Simulation summary

Task: estimate the DFT-PBEsol result for CoCu6Al7 (P2/m) (+0.75% biaxial strain in the (001) plane) (remark: doubtful: the k-mesh, or the interpolation on it, may be too coarse).
Answer: density of states within about 0.4 eV of the Fermi level 0.262 states/eV per atom